Simulation summary

1. amorphous 5:1:6 indium-gallium-zinc oxide, O atom (bonded to 1 In and 3 Zn; 3.17 Å from the defect) at interstitial H (charge -1; as H on metal; nearest metals Zn at 1.7 Å, Zn at 1.9 Å, In at 2.3 Å, Zn at 2.5 Å and Zn at 3.1 Å): DFT-r2SCAN (remark: not checked against measurements; a learned potential made the glass; usually not the lowest form at this charge; includes a lasting rearrangement of the glass; without the cell's charged background, about 0.2 eV higher per unit of positive charge; with the core hole its sign may differ) initial-state contribution to the O 1s binding energy shift from the average over O atoms in the defect-free film 0.02 eV, initial-state contribution to the O 1s binding energy shift, referenced to the same atom with no defect present -0.10 eV
2. amorphous Ga2O3, O atom (bonded to 3 Ga; 2.69 Å from the defect) at an O vacancy holding one H (charge +1; as H on metal; the missing O was bonded to 3 Ga; nearest metals Ga at 1.7 Å, Ga at 1.9 Å, Ga at 2.3 Å, Ga at 3.0 Å and Ga at 3.7 Å): DFT-r2SCAN (remark: not checked against measurements; a learned potential made the glass; without the cell's charged background, about 0.2 eV higher per unit of positive charge; with the core hole its sign may differ) initial-state contribution to the O 1s binding energy shift from the average over O atoms in the defect-free film 0.60 eV, initial-state contribution to the O 1s binding energy shift, referenced to the same atom with no defect present 0.21 eV
3. amorphous 3:2:1 indium-gallium-zinc oxide, O atom (bonded to 3 In and 1 Zn; 3.17 Å from the defect) at an O vacancy holding one H (charge +1; as H on metal; the missing O was bonded to 2 In and 1 Ga; nearest metals Ga at 1.8 Å, In at 2.2 Å, In at 2.3 Å, In at 3.6 Å and Ga at 3.7 Å): DFT-r2SCAN (remark: not checked against measurements; a learned potential made the glass; without the cell's charged background, about 0.2 eV higher per unit of positive charge; with the core hole its sign may differ) initial-state contribution to the O 1s binding energy shift from the average over O atoms in the defect-free film -0.27 eV, initial-state contribution to the O 1s binding energy shift, referenced to the same atom with no defect present 0.15 eV
4. amorphous 3:1:2 indium-gallium-zinc oxide, O atom (bonded to 1 In, 1 Ga and 1 Zn; 2.84 Å from the defect) at an O vacancy holding two H (charge +2; as one H on metal and a hydroxyl; the missing O was bonded to 4 In; nearest metals In at 2.1 Å, In at 2.3 Å, In at 2.3 Å, In at 2.6 Å and Ga at 3.5 Å): DFT-r2SCAN (remark: not checked against measurements; a learned potential made the glass; without the cell's charged background, about 0.2 eV higher per unit of positive charge; with the core hole its sign may differ) initial-state contribution to the O 1s binding energy shift from the average over O atoms in the defect-free film 0.07 eV, initial-state contribution to the O 1s binding energy shift, referenced to the same atom with no defect present 0.36 eV
5. a-GaZnO (Ga:Zn = 1:1), O atom (bonded to 1 Ga and 3 Zn; 3.99 Å from the defect) at an O vacancy holding one H (charge -1; as H on metal; the missing O was bonded to 1 Ga and 2 Zn; nearest metals Zn at 1.5 Å, Zn at 2.1 Å, Ga at 2.7 Å, Ga at 2.9 Å and Ga at 3.4 Å): DFT-r2SCAN (remark: not checked against measurements; a learned potential made the glass; metals trap two of the electrons; without the cell's charged background, about 0.2 eV higher per unit of positive charge; with the core hole its sign may differ) initial-state contribution to the O 1s binding energy shift from the average over O atoms in the defect-free film -0.11 eV, initial-state contribution to the O 1s binding energy shift, referenced to the same atom with no defect present 0.05 eV
6. a-InGaO (In:Ga = 1:5), O atom (bonded to 3 Ga; 3.51 Å from the defect) at interstitial H (charge -1; as a hydroxyl; nearest metals Ga at 2.3 Å, Ga at 2.8 Å, Ga at 2.8 Å, Ga at 2.8 Å and Ga at 3.2 Å): DFT-r2SCAN (remark: not checked against measurements; a learned potential made the glass; the structure isn't a minimum in HSE06; metals trap two of the electrons, and in HSE06 such forms are almost never as stable as charge +1; without the cell's charged background, about 0.2 eV higher per unit of positive charge; with the core hole its sign may differ) initial-state contribution to the O 1s binding energy shift from the average over O atoms in the defect-free film 0.24 eV, initial-state contribution to the O 1s binding energy shift, referenced to the same atom with no defect present 0.02 eV
7. a-InGaO (In:Ga = 1:2), O atom (bonded to 1 In and 2 Ga; 3.22 Å from the defect) at an O vacancy (charge 0; the missing O was bonded to 1 In and 2 Ga; nearest metals Ga at 1.7 Å, In at 1.8 Å, Ga at 2.4 Å, Ga at 3.4 Å and Ga at 3.4 Å): DFT-r2SCAN (remark: not checked against measurements; a learned potential made the glass; it may ionize in a larger cell; with the core hole its sign may differ) initial-state contribution to the O 1s binding energy shift from the average over O atoms in the defect-free film -0.56 eV, initial-state contribution to the O 1s binding energy shift, referenced to the same atom with no defect present -0.20 eV
8. a-InZnO (In:Zn = 2:1), O atom (bonded to 3 In and 1 Zn; 3.17 Å from the defect) at an O vacancy (charge +2; the missing O was bonded to 3 In and 1 Zn; nearest metals Zn at 2.0 Å, In at 2.4 Å, In at 2.5 Å, In at 2.6 Å and In at 3.3 Å): DFT-r2SCAN (remark: not checked against measurements; a learned potential made the glass; without the cell's charged background, about 0.2 eV higher per unit of positive charge; with the core hole its sign may differ) initial-state contribution to the O 1s binding energy shift from the average over O atoms in the defect-free film 0.46 eV, initial-state contribution to the O 1s binding energy shift, referenced to the same atom with no defect present 0.49 eV
9. amorphous In-Ga-Zn oxide (In:Ga:Zn = 3:1:1), O atom (bonded to 4 In; 3.55 Å from the defect) at an O vacancy holding one H (charge -1; as H on metal; the missing O was bonded to 2 In and 1 Ga; nearest metals In at 2.0 Å, Ga at 2.2 Å, In at 2.3 Å, In at 3.4 Å and Ga at 3.6 Å): DFT-r2SCAN (remark: not checked against measurements; a learned potential made the glass; metals trap two of the electrons, and in HSE06 such forms are almost never as stable as charge +1; without the cell's charged background, about 0.2 eV higher per unit of positive charge; with the core hole its sign may differ) initial-state contribution to the O 1s binding energy shift from the average over O atoms in the defect-free film 0.43 eV, initial-state contribution to the O 1s binding energy shift, referenced to the same atom with no defect present 0.02 eV
10. amorphous 2:1:3 indium-gallium-zinc oxide, interstitial H (charge -1; with two electrons trapped on metals): DFT-r2SCAN (remark: not checked against measurements; a learned potential made the glass; without the cell's charged background, about 0.2 eV higher per unit of positive charge; with the core hole its sign may differ; most sites may ionize in a larger cell; some sites aren't minima in HSE06; most sites include a lasting rearrangement of the glass; most sites are probably less stable than at charge +1) mean of 29 per-site averages of the initial-state O 1s XPS binding energy shift for non-hydroxyl oxygen within 4 Å of the defect, with respect to the same atoms in its absence -0.07 eV, defect-induced change in the average initial-state 1s binding energy of the same non-hydroxyl oxygen atoms within 4 Å of the defect (minimum across 29 sites) -0.22 eV, initial-state O 1s ⟨EB(with defect) − EB(without defect)⟩ over the same non-OH O atoms within 4 Å of the defect (maximum of 29 sites) 0.14 eV
11. amorphous In-Ga oxide (In:Ga = 2:1), O atom (bonded to 2 In and 1 Ga; 2.72 Å from the defect) at interstitial H (charge -1; as H on metal; nearest metals Ga at 1.6 Å, In at 2.1 Å, In at 2.6 Å, In at 3.2 Å and In at 3.5 Å): DFT-r2SCAN (remark: not checked against measurements; a learned potential made the glass; usually not the lowest form at this charge; without the cell's charged background, about 0.2 eV higher per unit of positive charge; with the core hole its sign may differ) initial-state contribution to the O 1s binding energy shift from the average over O atoms in the defect-free film -0.37 eV, initial-state contribution to the O 1s binding energy shift, referenced to the same atom with no defect present -0.16 eV
12. amorphous In-Ga oxide (In:Ga = 1:1), O atom (bonded to 2 In and 1 Ga; 3.33 Å from the defect) at an O vacancy holding two H (charge +2; as one H on metal and a hydroxyl; the missing O was bonded to 3 In and 1 Ga; nearest metals In at 2.0 Å, In at 2.2 Å, Ga at 2.4 Å, In at 2.8 Å and In at 3.8 Å): DFT-r2SCAN (remark: not checked against measurements; a learned potential made the glass; without the cell's charged background, about 0.2 eV higher per unit of positive charge; with the core hole its sign may differ) initial-state contribution to the O 1s binding energy shift from the average over O atoms in the defect-free film 0.06 eV, initial-state contribution to the O 1s binding energy shift, referenced to the same atom with no defect present -0.04 eV